GGA-PBEsol gives a 2-atom Rh cluster on hydroxylated α-Al2O3(0001), with 15.3 bridging OH per nm² (unreacted with the surface) (remark: the same calculation in r2SCAN+rVV10 missed its lab check) an energy of the heaped or upright form less the flat-lying form of -0.17 eV.